Within r²SCAN+rVV10, a neutral Rh vacancy in CdRhF6 (R-3) (32-atom cell) is found to have a net μ_spin per cell of 7 μ_B and a largest atomic spin magnetic moment of 0.869 μ_B.